Computed values

Within r²SCAN, Bi substituting for Ta in TaNb3Mo (P-1) (1 in 6) is found to have a lattice parameter a of 5.470 Å, a b of 5.442 Å, a c-axis lattice parameter of 6.515 Å, an avg. dopant–NN distance (14 neighbors) of 3.079 Å and a lattice volume change on a per-atom basis of 1.141 %.
Al substituting for Si in Hf2ZrSiC4 (P3m1) (1 in 4) was studied in r²SCAN, where its lattice parameter a equals 3.539 Å, its c-axis lattice parameter equals 10.83 Å, its avg. dopant–NN distance equals 1.985 Å and its lattice volume change on a per-atom basis equals 0.452 %.
Within r²SCAN, chlorine-site iodine in trigonal KAgOsCl₆ (P312) (1 in 18) is found to have a lattice parameter a of 6.770 Å, a c-axis lattice parameter of 6.480 Å, an avg. dopant–NN distance of 2.660 Å and a lattice volume change on a per-atom basis of 0.543 %.
Within r²SCAN, tetragonal La₄YCu₅ (P4/mmm) is found to have a lattice parameter a of 3.586 Å, a c-axis lattice parameter of 18.26 Å, a crystallographic density D_x of 6.804 g/cm^3, a nearest-neighbor distance averaged over all atoms of 3.095 Å and a smallest interatomic separation of 2.982 Å.
Within r²SCAN, rhombohedral Ga₄Al₂N₅P (R3) is found to have a lattice parameter a of 5.666 Å and a c-axis lattice parameter of 15.96 Å.
Hg2Tl4SeO (P2/m) was studied in GGA-PBEsol, where its lattice parameter a equals 7.098 Å, its b equals 3.918 Å, its c-axis lattice parameter equals 8.064 Å, its crystallographic density D_x equals 10.10 g/cm^3, its nearest-neighbor distance averaged over all atoms equals 2.797 Å and its average distance between Se and its 6 nearest neighbours equals 2.957 Å.
Within r²SCAN, antimony-site germanium (site 3 of 3) in triclinic Al₈As₅Sb₃ (P1) (1 in 6) is found to have a lattice parameter a of 4.061 Å, a b of 9.322 Å, a c-axis lattice parameter of 10.96 Å, an avg. dopant–NN distance (4 neighbors) of 2.465 Å and a lattice volume change on a per-atom basis of -1.498 %.
Within r²SCAN, germanium-site tin (site 8 of 8) in monoclinic Ge₈SSe₂Te₅ (Pm) (1 in 16) is found to have a lattice parameter a of 9.997 Å, a b of 4.083 Å, a c-axis lattice parameter of 11.32 Å, an avg. dopant–NN distance (6 neighbors) of 3.090 Å and a lattice volume change on a per-atom basis of 1.735 %.